DFT results

r2SCAN+rVV10 predicts that CmBr2 (space group P63/mmc) has a ΔE_f of -1.83 eV/atom.
DFT-r2SCAN gives V3PtN (space group Pm-3m, no. 221) a V/N of 12.2 Å³/atom.
DFT-r2SCAN predicts that Y2Pd4InSi3 (space group P-4m2, no. 115) has a CIELAB lightness L* of 76, a colour parameter a* of 6, a CIELAB b* of 7 and a colour coordinate C* (CIELAB) of 9.
DFT-r2SCAN predicts that ZnSnO3 (space group Pnma, no. 62) has a rate of change of the band gap with pressure of 39.5 meV/GPa, a calculated hydrostatic deformation potential of the gap (dE_g/dlnV) of -7.64 eV, a calculated volume deformation potential of the minimum direct band gap of -7.40 eV and a K of 193 GPa.
r2SCAN+rVV10 gives Sb-121 Mossbauer data on Ba2PdAgSb2 (space group P-6m2, no. 187) a mean IS (vs. InSb) of 1.33 mm/s.
DFT-r2SCAN predicts that Sr2AgSi2 (space group C2/m, no. 12) has an ε″ (interband, 3 eV) of 12 and an ε″ (interband, 5 eV) of 6.1.
DFT-r2SCAN gives PdVO4 (space group I41md, no. 109) a crystallographic density D_x of 5.98 g/cc.
r2SCAN+U predicts that K3La2CeO6 (space group C2/m, no. 12) has a ⟨q_Bader⟩(K) of 0.81 e, a ⟨q_Bader⟩(La) of 2.04 e, a ⟨q_Bader⟩(Ce) of 2.03 e and a ⟨q_Bader⟩(O) of -1.42 e.
DFT-r2SCAN predicts that TaNiIrGa (space group I-4m2, no. 119) (remark: metallic, and in good metals electrons carry most of the heat) has a bulk-to-shear modulus ratio of 3.05, a longitudinal speed of sound of 4.80 km s⁻¹, a v_t of 2.29 km s⁻¹, an average elastic wave velocity v_m of 2.58 km s⁻¹, a θ_Debye of 317 K and a lower limit of lattice thermal conductivity of 0.89 W/(m·K).
r2SCAN+rVV10 gives K3ThCl7 (space group Cm) a hole effective mass along the a axis of 2.1 m_e, a b-axis hole effective mass of 2.5 m_e and a m_h* (⊥ ab plane) of 16 m_e.
r2SCAN+U predicts that Ba2La2Co4O11 (space group P2/m, no. 10) has an elastic constant C11 of 233 GPa, an elastic constant C12 of 84.4 GPa, an elastic constant C13 of 81.4 GPa, an elastic constant C22 of 244 GPa, an elastic constant C23 of 114 GPa and an elastic constant C33 of 218 GPa.
r2SCAN+rVV10 predicts that Y5Sb4Se (space group Immm, no. 71) has a calculated band gap of 0.00 eV.
r2SCAN+U gives Rb3Ce(AsO4)2 (space group P-3m1) an As 4s orbital occupancy per atom of 0.5, a DOS-weighted average of E − E_VBM over occupied As 4s states of -10.03 eV, an As 4p orbital occupancy per atom of 1.2, a DOS-weighted average of E − E_VBM over occupied As 4p states of -6.56 eV, an O 2p orbital occupancy per atom of 5.0 and a DOS-weighted average of E − E_VBM over occupied O 2p states of -4.28 eV.
DFT-r2SCAN gives CsSeF6 (space group R-3m) a ⟨q_Bader⟩(Cs) of 0.97 e, a ⟨q_Bader⟩(Se) of 2.78 e and a ⟨q_Bader⟩(F) of -0.62 e.
r2SCAN+rVV10 gives RbLa2Br6 (space group C2/m, no. 12) a m_h* (2° from a) of 0.66 m_e, a b-axis hole effective mass of 2.2 m_e and a hole mass 2° off the ab-plane normal of 22 m_e.
DFT-r2SCAN predicts that LiZnBO3 (space group P-1, no. 2) has a rate of change of the band gap with pressure of 50.5 meV/GPa, a calculated hydrostatic deformation potential of the gap (dE_g/dlnV) of -3.39 eV, a calculated volume deformation potential of the minimum direct band gap of -3.30 eV and a K of 67.1 GPa.
DFT-r2SCAN gives Ba2Zn3In5 (space group P-4m2, no. 115) an ε″ (interband, 3 eV) of 13 and an ε″ (interband, 5 eV) of 3.8.
r2SCAN+rVV10 gives LaZnInSe3 (space group Cmcm) a hole effective mass along the a axis of 0.50 m_e, a b-axis hole effective mass of 0.71 m_e and a hole effective mass along [001] of 0.82 m_e.
r2SCAN+rVV10 gives Cs2KCu3P2 (space group R-3m) a principal EFG component V_zz at the P site of -0.188 ×10²¹ V/m² and a phosphorus electric field gradient (EFG) asymmetry parameter of 0.00.
DFT-r2SCAN gives Sr3Zn2Sn4 (space group C2/m, no. 12) an elastic constant C11 of 61.6 GPa, an elastic constant C12 of 28.3 GPa, an elastic constant C13 of 21.4 GPa, an elastic constant C22 of 100 GPa, an elastic constant C23 of 23.3 GPa and an elastic constant C33 of 83.7 GPa.
r2SCAN+rVV10 predicts that FeMo2O8(O2) (space group P-1, no. 2) has a bulk-to-shear modulus ratio of 1.60, a longitudinal speed of sound of 3.78 km s⁻¹, a v_t of 2.21 km s⁻¹, an average elastic wave velocity v_m of 2.45 km s⁻¹, a θ_Debye of 307 K and a lower limit of lattice thermal conductivity of 0.81 W/(m·K).
r2SCAN+rVV10 shifted to the HSE06 gap predicts that Rb2YGaCl6 (space group R-3, no. 148) has a direct absorption edge (α = 1 μm⁻¹) of 4.46 eV, a calculated onset energy in excess of the band gap E_g of 0.04 eV, a direct absorption edge (α = 10 μm⁻¹) of 4.67 eV, a coefficient of direct absorption for 589 nm light of 0.00 per μm and a photovoltaic efficiency limit of a 0.5 μm film from direct optical transitions of 0.0 %.
r2SCAN+rVV10 shifted to the HSE06 gap predicts that C28H20N2 (space group P-1, no. 2) has a refractive index for 589 nm light polarised at an angle of 51° to the a-axis of 1.73, a real part of the refractive index at 589 nm with the electric field 47° off the b axis of 2.21 and a refractive index n for 589 nm light polarised at 35° to the c axis of 3.22.
DFT-r2SCAN gives GdCdGa (space group P-62m, no. 189) a DOS(E_F) of 0.12 per eV per atom.